Calculated properties

the reaction HCOOH* → HCO* + OH* on Ru(0001) precovered with 5.9 CO per nm² (1.02 nm² cell) was studied in optB88-vdW//rev-vdW-DF2 (remark: the same calculation in rev-vdW-DF2 missed its lab check on clean surfaces' barriers; an adsorbed state may be short-lived), where its E_TS − E(separately adsorbed products) equals 0.78 eV.

Within optB88-vdW//rev-vdW-DF2, the loss of one H atom from adsorbed N2H4 to the Mo(321) surface, leaving NH2NH* and H*, at a CH2CHCH2 precoverage of 2.7 per nm² (slab cell with a surface area of 1.11 nm²) (remark: the same calculation in rev-vdW-DF2 missed its lab check on clean surfaces' barriers) is found to have an E_TS − E(separately adsorbed products) of 1.34 eV and a ΔE_TS relative to the clean surface (gas-phase reference for both) of 0.29 eV.

Within r2SCAN+rVV10//rev-vdW-DF2, SiH2Cl2* → SiHCl2* + H* on Mo3Si(110), Si-terminated, 3.7 PF3 nm⁻² precoverage (slab cell with a surface area of 1.35 nm²) (remark: the same calculation in rev-vdW-DF2 missed its lab check on clean surfaces' barriers; the layer rearranges into a higher form than its reference, and a lower one may exist) is found to have an E_TS − E(separately adsorbed products) of 0.33 eV, an E_TS − E(gas-phase reactant) of -0.74 eV and a ΔE_TS relative to the clean surface (gas-phase reference for both) of 0.74 eV.

Within r2SCAN+rVV10//rev-vdW-DF2, the reaction SiH3CH3* → CH3* + SiH3* on Si-terminated NbSi2(10-12) precovered with 5.2 I per nm² (1.53 nm² cell) (remark: the same calculation in rev-vdW-DF2 missed its lab check on clean surfaces' barriers; the layer rearranges into a higher form than its reference, and a lower one may exist; an adsorbed state may be short-lived; the surface itself rearranges; a lower path, on which other bonds change too, may exist) is found to have an E_TS − E(separately adsorbed products) of 2.58 eV.